First-principles data

Pd4Se2Te5S (space group #1); r2SCAN+rVV10 (remark: doubtful: it includes the strain energy of another functional's geometry); mixing energy relative to Pd2SeS3 and Pd2SeTe3 in the P21 structure 19.72 meV atom⁻¹